First-principles data

## SnGeBi4Te8 (C2/m)
HSE06 results
calculated smallest direct gap: 0.933 eV

## Al1 In1 S2 (Cm)
HSE06 results
calculated smallest direct gap: 1.827 eV

## Ni1 P2 Ru1 Ti2 (I-42d)
HSE12s results
calculated smallest direct gap: 0.981 eV

## Cs2ZrI6 (Fm-3m), on the lattice of Cs2UI6
HSE06 results
calculated smallest direct gap: 2.749 eV